Calculated properties

DFT-r2SCAN run on KNa2Au3P2 in R-3m finished: electron effective mass = 0.25 m0
DFT-PBEsol run on BaGe7As12 in R-3 finished: electron effective mass = 0.44 m0
DFT-r2SCAN run on K2Fe2AlGaH12 in C2 finished: electron effective mass = 1.37 m0
DFT-r2SCAN run on Pb8S2TeSe5 in I4/mmm finished: electron effective mass = 0.16 m0
vdW-DF2 run on Be2SnGeP4 in I-4 finished: electron effective mass = 0.37 m0
DFT-PBEsol run on Li2RaGeTe2Se2 in Fmm2 finished: electron effective mass = 0.35 m0
r2SCAN+SOC run on Cs3GaF6 in R-3 finished: electron effective mass = 0.45 m0
vdW-DF-C09 run on La2Bi2O4IBr3 in I4mm finished: electron effective mass = 0.28 m0
DFT-r2SCAN run on MgSnZn2O4 in Cm finished: electron effective mass = 0.61 m0
DFT (LDA) run on NaLi3Ti4Ir4Sn4 in P-43m finished: electron effective mass = 0.79 m0
DFT (LDA) run on Sr2MgBiP in Cmc21 finished: electron effective mass = 0.10 m0
r2SCAN+SOC run on CsCdInP2 in C2/m finished: electron effective mass = 0.18 m0
HSE03+SOC run on Ca3Ag2F8 in P2/m finished: electron effective mass = 0.93 m0
DFT-r2SCAN run on Pb8SeS5Te2 in Fmm2 (remark: doubtful) finished: electron effective mass = 0.21 m0
DFT-r2SCAN run on Sc3AuO6 in P-1 finished: electron effective mass = 1.72 m0
DFT-PBEsol run on LaHfSbO6 in P312 finished: electron effective mass = 0.53 m0
DFT (LDA) run on Li2Y2IBr7 in Cm (remark: doubtful) finished: electron effective mass = 0.99 m0
PBEsol+D3(BJ) run on GaAl2As3 in Cmc2_1 finished: electron effective mass = 0.28 m0
DFT (LDA) run on CrPO5 in P4/n (remark: doubtful) finished: electron effective mass = 2.16 m0
DFT-r2SCAN run on Mg2Ga2AlVS6Se2 in Cm finished: electron effective mass = 0.84 m0
DFT-PBEsol run on LiZnCdGaSe4 in I-4 finished: electron effective mass = 0.14 m0
DFT-HSE06 run on LiBa2Sr2B3N6 in Fmmm finished: electron effective mass = 0.39 m0
DFT-r2SCAN run on SrCaMgAsSb in Cmc2_1 finished: electron effective mass = 0.32 m0
DFT (LDA) run on Ga4SeS3 in Cm (remark: doubtful) finished: electron effective mass = 0.37 m0